Calculated properties

r²SCAN+rVV10 run on rhombohedral CdNiC₂O₆ [R-3], biaxially strained by -2% in the (0001) plane finished: maximum site-projected spin moment = 1.702 Bohr magnetons, energy difference ΔE with respect to the unstrained lattice = 6.273 meV/atom, mean biaxial stress (tension positive) = -5.031 GPa
HSE06 hybrid DFT run on Ba2Zn3CdO6 [C2] finished: calculated band gap = 2.67 eV
DFT (PBEsol) run on C15 TaCr₂, -2% uniaxial deformation along [111] finished: lowest ω_opt(Γ) (< 0 if imaginary) = 153.4 1/cm
r2SCAN meta-GGA run on monoclinic Au₂Pd₂In [C2/m], in the Au₂Cu₂In lattice finished: calculated band gap = 0.00 eV
r2SCAN meta-GGA run on RuO2 [P42/mnm] finished: intrinsic resistivity at 300 K = 32.0 micro-ohm cm [expt.: resistivity = 50 μΩ cm (approximate value)]
AK13 run on tetragonal KCoO₂ [P4/nmm], biaxially strained by -2% in the (001) plane (remark: not the ground state) finished: maximum site-projected spin moment = 2.932 Bohr magnetons
HSE06 hybrid DFT run on orthorhombic Sr₂AlAu [Amm2] finished: calculated band gap = 0.00 eV
rVV10 run on triclinic MgSb₂F₁₂ [P-1] finished: Voigt–Reuss–Hill shear modulus = 17.37 GPa, modulus of elasticity (Hill average) = 41.74 GPa, max. Γ phonon freq. (computed cell) = 653.5 1/cm, VRH Poisson's ratio = 0.201